DFT results

According to LMBJ, orthorhombic CaIn2S4 [#66] has a theoretical energy gap of 3.19 eV. As measured, CaIn2S4 (Fd-3m) has a band gap of 1.98 eV.